Calculated properties

DFT-r2SCAN run on ZnMn3Te4 [R3m] (remark: not the ground state) finished: ΔE_f = -0.56 eV/atom